DFT results

We ran PBE on the CdTe2Zn (11-20) surface (space group P3m1, #156) (4.4 Å thick) and found that its VBM depth below vacuum is 5.6 eV.
When the Ge2HfPt (100) surface (space group Pmn2_1, #31) (7.7 Å thick) is calculated with r2SCAN (remark: doubtful: it includes the strain energy of another functional's geometry), the surface energy γ is 1.5 J/m².
We ran mBJ on BaHf2O6Pb (space group P4/mmm, #123) and found that its m_e* is 0.72 m₀.
We ran LDA on a neutral copper-site vacancy in theta-Al2Cu (space group I4/mcm, #140) (supercell of 24 atoms, under aluminum-rich conditions) (remark: doubtful: it includes the strain energy of another functional's geometry) and found that its energy of formation is 0.7 eV.
We ran r2SCAN on Be3CuO4 (space group Amm2, #38) and found that its D(E) averaged from about 0.4 eV below to about 0.4 eV above E_F is 0.212 states/eV per atom, its spin polarisation of the electronic states near the Fermi level is -92.37 % and its highest spin moment of any atom is 0.612 μ_B.
When N substituting for O (next to 1 Ge) in Hf2GeSiO8 (space group I-4) (12.5% N) is calculated with PBE, the a-axis lattice constant is 4.849 angstrom, the c-axis length is 10.61 angstrom, the average distance from the dopant atom to the nearest neighboring atom is 1.835 angstrom and the atomic volume change ΔΩ/Ω_0 is 1.695 %.
When neutral antisite magnesium on the yttrium sublattice in Mg2Y Laves phase (supercell of 36 atoms, under yttrium-rich conditions) is calculated with PBE (remark: doubtful: it includes the strain energy of another functional's geometry), the energy of formation is 0.3 eV.
We ran LDA on the Cu3Au-type Cu3Pt (111) surface (4.3 Å thick) (remark: doubtful) and found that its D(E) averaged from about 0.2 eV below to about 0.2 eV above E_F is 0.415 states/eV per atom.
We ran r2SCAN on GeN8Si4Zr (space group Pm, #6) and found that its theoretical E_g is 3.1 eV.
When Fe4SbAs3S4 (space group P1) is calculated with r2SCAN (remark: doubtful: it includes the strain energy of another functional's geometry), the enthalpy of formation is -0.3 eV/atom.
We ran PBE+D3(BJ) on an atomically thin sheet of SSeW (space group P3m1, #156) (1L) (remark: doubtful) and found that its electron affinity (EA) is 3.9 eV.
We ran PBEsol on the (100) surface of orthorhombic PtSi (space group Pnma) (8.4 Å film) and found that its D(E) averaged from about 0.2 eV below to about 0.2 eV above E_F is 0.342 states/eV per atom.
We ran PBE on the rutile O2Ti (001) surface (5.9 Å thick) and found that its surface energy γ is 0.9 J/m². Experiment gives O2Ti (rutile, P42/mnm) a mean surface energy of 2.2 J/m² (anhydrous surface).
When the cristobalite-like GeSe2 (110) surface (space group I-42d, #122) (14.3 Å thick) is calculated with HSE06@PBE, the theoretical E_g is 2.3 eV. In experiments on bulk GeSe2 (amorphous), the optical gap is 2.24 eV (298 K, approximate).
When an atomically thin sheet of MgO4Sn3 (space group I4mm, #107) (1L) is calculated with PBE0@PBE (remark: doubtful), the VBM depth below vacuum is 6.4 eV.
When stannite Cu2GeSe4Zn (space group I-42m, #121) is calculated with mBJ, the theoretical HOMO-LUMO energy gap ΔE_HL is 0.466 eV.